DFT results

a-SiC:H with 42 at.% H (modeled as Si40C44H60), reaction Si-CH3 + NH3 → Si-NH2 + CH4 of one molecule with one Si-CH3 bond, at one 1.85 Å bond picked for a low transition state, with the attacked Si bonded to 4 C, and the leaving C to 3 H and 1 Si at angles of 105°, 111° and 116° to the bond, before the molecule comes | r2SCAN+rVV10 (remark: the glass is a bond-switching model) | Bader effective charge of the Si being attacked: 2.78 e | Bader charge of the leaving carbon: -0.76 e
bare TiN(100), reaction RuO4 → RuO3* + O* at a full inhibitor layer of 1,3-dimethylimidazol-2-ylidene (bound by IMe → C5H7N2* + ½ H2; 3.4 per nm²), 1.78 nm² cell, gas at 10 Pa | transition-state theory on r2SCAN+rVV10 (remark: not checked against measurements; from a constrained structure, not a true saddle; its electronic state is in doubt; other bonds change too; with estimated vibrations) | log10(net TOF / s⁻¹) at 150 °C, without competing reactions: 4.3 | log10(net TOF / s⁻¹) at 250 °C, without competing reactions: 4.3 | log10(net TOF / s⁻¹) at 350 °C, without competing reactions: 4.2
electron-induced loss of a singly charged oxygen cation from gas-phase MoOFCl leaving neutral MoFCl and 2 free electrons | PBE0-D3(BJ)//ωB97X-D3(BJ) (remark: not checked against measurements) | thermochemical onset at 0 K: 20.34 eV
hydroxylated β-Ga2O3(010) (5.8 terminal + 5.8 bridging OH per nm²) with adsorbed NH3, adsorbed as the whole molecule, 0.73 per square nanometre | RPA+rSE@PBEsol//r2SCAN+rVV10 (remark: not checked against measurements) | energy of adsorption, negative when adsorption is favorable: -1.17 eV
aqueous cleavage of the Si-O bond of Si(CH=CH2)(OH)2-OSiH3 (a cluster model of a low-k film or a silane's monolayer) by acid hydrolysis with H3O⁺, associative attack at 1 molar etchant, with 3 more water molecules included explicitly | ωB97M-V/SMD//B3LYP-D4 (remark: this method missed its lab check; probably too high, as the hydronium must stay beside the bond) | ΔGRC relative to isolated reactants (T = 25 °C): 34.7 kJ/mol | relative Gibbs free energy of TS1 (Si-O bond forming and 2 H transfers, 25 °C, separated reactants set to zero): 86.3 kJ/mol | ΔGIM relative to the sum of the isolated reactants (adduct intermediate, T = 25 °C): 81.5 kJ/mol | G(product complex) − G(separated reactants) at 25 °C: 49.7 kJ/mol
Br in place of one Si atom in the top plane of the Ru/Si-terminated CsCl-type RuSi(110) surface, Br relaxes off the site | BEEF-vdW on rescaled rev-vdW-DF2 geometries (remark: the same calculation in rev-vdW-DF2 missed its lab check on pure metals) | reaction energy for substituting Br for Si, consuming HBr(g) and yielding ½ H2(g) and Si(s): 0.26 eV | seg. energy (ref. like site at depth 4.2 Å, negative favors this site): -4.93 eV
freestanding (110)-oriented ZrO2 thin film 8 cation layers thick, cut from the ferroelectric orthorhombic Pca2_1 phase, c-axis polarization, 3 HCl added to each side of the slab, in-plane cell area 37 Å² | r2SCAN+rVV10 (remark: not checked against measurements; sensitive to the arrangement of H) | magnitude of the vacuum-level offset between the two faces: 0.01 eV | IE shift vs. bare film (from bulk Ev, avg. of both faces): 2.55 eV
SiO2/Si(001) (model 2), Si atom (bonded to 3 O at 1.60 to 1.65 Å and 1 Si at 2.37 Å; bonded to the added O; 0.6 Å into the Si from the interface) at a regular Si-Si bond with added H and OH (charge 0; 0.6 Å into the Si from the interface) in a stack | r2SCAN ΔSCF on HSE06 geometries (remark: atoms' shifts narrowly missed their lab check; one small model of the interface; the frozen core made Si's shifts 12% too large in test molecules) | Si 2p core-level shift relative to the same atom in the defect-free structure: 0.65 eV
β-Si3N4(0001) functionalized with NH2 at 6.0/nm² and NH at 6.0/nm², band of the antisymmetric C-H stretch of CH3 bonded to Si (6 modes per cell) at the reacting site after the step N-H* + SiMe3Cl → N-SiMe3* + HCl, cell area 1.5 nm² | rev-vdW-DF2 (remark: such values missed their lab check in r2SCAN+rVV10; the product may have lower forms) | intensity-weighted centroid of the harmonic frequencies: 3003 cm-1
removal of one chlorine atom from an isolated BFCl2 molecule to leave BFCl | ωB97M-V//ωB97X-D3(BJ) (remark: not checked against measurements) | energy required to break the bond at T = 0 K: 5.25 eV
organosilicate glass (SiCOH) with two methyl groups to three Si (modelled as Si27C18O45H54), reaction Si-CH3 + H2O → Si-OH + CH4 of one molecule with one Si-CH3 bond, at one 1.83 Å bond picked as typical, with the attacked Si bonded to 3 O and 1 C, and the leaving C to 3 H and 1 Si at angles of 108°, 111° and 113° to the bond | r2SCAN+rVV10 (remark: this method missed its lab check on reaction energies; the glass is a bond-switching model) | reaction energy E_rxn (w.r.t. the isolated molecule and bare glass, by-product outgassed, negative if downhill): -1.31 eV
adsorbed Al(CH3CH(CH2)CH3)2Cl on the Al–Rh-terminated (110) surface of RhAl | optB88-vdW//rev-vdW-DF2 (remark: the same calculation in rev-vdW-DF2 missed its lab check; an adsorbate has partly split) | Ead (negative = bound): -2.16 eV | E_form using solid Al and CH4, HCl and H2 gases as references: 1.62 eV
single gas-phase pair of neutral V and La atoms, lowest potential curve found, separated-atom asymptote set to zero | scalar-relativistic CCSD(T) (remark: not checked against measurements) | interaction potential at an internuclear distance of 0.9 Å: 247.5 eV | interaction potential at an internuclear distance of 1 Å: 153.6 eV | interaction potential at an internuclear distance of 1.1 Å: 97.81 eV | interaction potential at an internuclear distance of 1.2 Å: 63.38 eV | interaction potential at an internuclear distance of 1.3 Å: 40.13 eV | interaction potential at an internuclear distance of 1.4 Å: 25.06 eV
O_Ni in the outermost plane of δ-Ni2Si(100) (Ni termination), oxygen atom shifts off its nominal site on relaxing, crystal axes b < a < c | RPBE on rescaled rev-vdW-DF2 geometries (remark: the same calculation in rev-vdW-DF2 missed its lab check on pure metals; the clean slab may be magnetic) | formation energy of substitutional O from gaseous H2O, yielding H2 gas and ferromagnetic bulk Ni: 0.74 eV
zinc-blende InP [F-43m], vacancy of P, charge -1, atom: P with 4 In at 2.55 to 2.59 Å, 4.2 Å from the defect | r2SCAN ΔSCF (remark: such values missed their lab check, which had only other elements; one k-point can split like atoms by about 0.3 eV) | EB(P 2p) − EB(P 2p, perfect crystal): -0.41 eV | initial-state P 2p binding-energy shift with respect to the pristine crystal: -0.35 eV | screening contribution to the P 2p binding-energy shift with respect to the pristine crystal: -0.06 eV
tetragonal CaCo2Si2 [I4/mmm] | RPBE + Boltzmann transport (remark: the same calculation in r2SCAN missed its lab check) | a-axis phonon-limited resistivity at 295 K: 14.9 μΩ·cm | c-axis phonon-limited resistivity at 295 K: 9.71 μΩ·cm | direction-averaged phonon-limited resistivity at 295 K: 12.6 μΩ·cm
cubic NiAl (nickel monoaluminide) [Pm-3m], N at a vacancy trap on the Al sublattice, N with 2 Ni and 3 Al neighbors, one Ni having left its site to become an antisite on the Al sublattice | r²SCAN | shortest nitrogen-nickel distance: 1.89 Å | shortest nitrogen-aluminum distance: 1.92 Å | distance from N to the nearest ideal Ni lattice site (vacant): 1.25 Å
clean (111) facet of Cu, reaction [I]* + HfCp(NMe2)3 → NMe2* + [I]Hf(C5H5)(NMe2)2 (HfCp(NMe2)3 = (cyclopentadienyl)tris(dimethylamido)hafnium) at a full inhibitor layer of iodoethane (bound by EtI → C2H5* + I*; 2.7 per nm²), 10 Pa gas pressure, 1.48 nm² cell | transition-state theory on rev-vdW-DF2//r2SCAN+rVV10 (remark: not checked against measurements; from a constrained structure, not a true saddle; with estimated vibrations) | log k (base 10, k in s⁻¹) for the surface reaction from the adsorbed state at 250 °C: -5.8
aqueous reaction of water with Si(OH)3-NHSiH3 (a model cluster for silicon nitride) that breaks the Si–N bond with the help of H2PO4⁻, associative attack at 1 molar etchant, with 3 more water molecules included explicitly | ωB97M-V/SMD//B3LYP-D4 (remark: this method missed its lab check; ωB97M-V's Si-N barriers are far below those from measured etch rates) | gas-phase electronic contribution to ΔG‡ at 25 °C: -47.6 kJ/mol | solvation contribution to the Gibbs free energy of activation (implicit solvent, 25 °C): 37.0 kJ/mol | zero-point energy contribution to the Gibbs free energy of activation at 25 °C: 10.1 kJ/mol | thermal enthalpy term in the activation free energy at 25 °C: -1.9 kJ/mol | entropy term (-TΔS) of the free energy barrier at 25 °C: 57.7 kJ/mol
monoclinic (P21/c) Hf0.5Zr0.5O2 with Cr on 12.5% of the cation sites and compensating vacancies on 3.12% of the O sites, stress-free, one quasi-random Hf14Zr14Cr4O62 cell | LDA (remark: not checked against measurements) | pseudocubic lattice parameter, shortest axis: 5.015 Å | bpc (apc ≤ bpc ≤ cpc): 5.139 Å | longest pseudocubic lattice constant: 5.161 Å
bare Ru(0001), reaction [C4H9S]* + Hf(OtBu)4 → OtBu* + [C4H9S]Hf(OtBu)3 (Hf(OtBu)4 = tetrakis(tert-butoxo)hafnium) at a full inhibitor layer of butanethiol (bound by BuSH → C4H9S* + ½ H2; 5.7 per nm²), less one molecule per cell,, 1.57 nm² cell | rev-vdW-DF2//r2SCAN+rVV10 (remark: not checked against measurements; a surface atom is drawn up, over an unknown barrier; an inhibitor lifts off the surface, over an unknown barrier; from a constrained structure, not a true saddle) | apparent activation energy relative to the separated reactants: 6.16 eV | activation barrier relative to the adsorbed state: 6.87 eV
amorphous indium gallium zinc oxide with an atomic ratio of In:Ga:Zn = 3:1:1, In atom (with a share of the trapped electrons; neighbours O at 2.18, 2.19, 2.25, 2.26 and 2.63 Å; nearest metal In at 2.81 Å; 2.8 Å from the defect) at interstitial H (charge -1; as a hydroxyl; nearest metals In at 2.5 Å, Zn at 2.7 Å, In at 2.7 Å, In at 2.8 Å and In at 3.1 Å) | LAK ΔSCF on r2SCAN geometries (remark: not checked against measurements; a learned potential made the glass; it may ionize in a larger cell; metals trap two of the electrons, and in HSE06 such forms are almost never as stable as charge +1; includes a lasting rearrangement of the glass; without the cell's charged background, about 0.2 eV higher per unit of positive charge) | In 3d core-level shift (CLS) from the mean In binding energy in the pristine film: -0.41 eV
amorphous indium zinc oxide with an atomic In:Zn ratio of 1:2, Zn atom (bonded to 4 O; 2.94 Å from the defect) at an O vacancy holding one H (charge +1; as H on metal; the missing O was bonded to 1 In and 3 Zn; nearest metals Zn at 1.6 Å, Zn at 2.3 Å, In at 2.3 Å, Zn at 2.9 Å and Zn at 3.6 Å) | r²SCAN (remark: not checked against measurements; a learned potential made the glass; includes a lasting rearrangement of the glass; without the cell's charged background, about 0.2 eV higher per unit of positive charge; with the core hole its sign may differ) | initial-state zinc 1s core-electron binding energy minus its mean value in the film without defects: -0.21 eV | Zn 1s BE shift (initial state only, same atom, defective minus pristine): -0.12 eV
Mo(110), with half a layer of O in threefold hollows (2×1), after adsorbing 14.3 F per nm², removal of one surface atom as MoO2F2(g), 1.12 nm² cell | r2SCAN+rVV10 (remark: not checked against measurements; a rebuilt layer, which a real surface needn't reach; an upper bound) | lowest removal energy found among the sites, with any ligands supplied by the surface: 4.55 eV
rutile TiO2 with 1 Si for Ti in 8 formula units, (110) film at -2% biaxial strain, space group C2/m | GGA-PBEsol (remark: not checked against measurements; for one orientation of the dopants) | strain energy relative to the unstrained cell: 44.5 meV per formula unit | mean of the two in-plane principal stresses (tension taken as positive): -11.8 GPa
polar orthorhombic (space group No. 29) HfO2 with Sc on 6.25% of cation sites, compensating V_O on 1.56% and uncompensated V_O on 1.56% of O sites, zero stress, single Hf30Sc2O62 SQS, homogeneous polarization switching via the tetragonal phase | r2SCAN+rVV10 (remark: this method missed its lab check; real films switch at far lower fields) | Ec,int from the path's maximum slope, forward direction: 16.6 MV/cm | backward intrinsic coercive field (maximum-slope estimate from the switching path): 14.6 MV/cm
bare C54-TiSi2(001) slab, full inhibitor layer of bis(dimethylamino)dimethylsilane (bound by SiMe2(NMe2)2 → SiC4H12N* + C2H6N*), grafting density 1.3 molecules/nm², 1.57 nm² simulation cell | optB88-vdW//r2SCAN+rVV10 (remark: r2SCAN+rVV10 missed its lab check on layers' densities and losses; the slab has a lower form) | average reaction energy per molecule: -2.20 eV | reaction energy of putting back the most weakly held molecule: -2.27 eV
gas-phase dissociation P(NMe2)⁺ → P + NMe2⁺ | ωB97M-V//ωB97X-D3(BJ) (remark: not checked against measurements; a ground state's spin is unsure; the ion is taken intact, though it has a lower isomer) | energy of dissociation at 0 K: 4.94 eV
gas-phase dissociation SnCl2(OtBu)⁻ → SnCl2 + OtBu⁻ | ωB97M-V//ωB97X-D3(BJ) (remark: not checked against measurements) | energy of dissociation at 0 K: 3.40 eV
CH3 adsorbed on the nitrogen-terminated (10-11) face of epsilon-phase TaN | r2SCAN+rVV10//rev-vdW-DF2 (remark: the same calculation in rev-vdW-DF2 missed its lab check on binding energies) | harmonic Gibbs free energy of adsorption at 10 Pa and 200 °C: -1.55 eV | harmonic Gibbs free energy of adsorption at 10 Pa and 300 °C: -1.32 eV | harmonic Gibbs free energy of adsorption at 10 Pa and 400 °C: -1.10 eV
layered hexagonal (held flat) GaN with Mg on 12.5% of the cation sites and Hf on 12.5% of the cation sites, stress-free, one quasi-random Ga36Mg6Hf6N48 cell | GGA-PBEsol (remark: not checked against measurements) | E − Ewz: 259.7 meV per formula unit
Ir(CH2CHCH2)3* → Ir(CH2CHCH2)2* + CH2CHCH2* on Ir(111) | rev-vdW-DF2 (remark: this method puts whole depositions too far uphill) | ΔE of reaction with adsorbates at infinite separation: -3.16 eV